Q: What does GGA-PBEsol give for Ag4CoNi5Rh2 in P1, no. 1 (remark: doubtful: the reference from which the result counts may be unsound)?
A: The ΔH_mix relative to RhCo3Ag2 (Cm) and RhNi3Ag2 (Cm) is 5.916 meV/atom.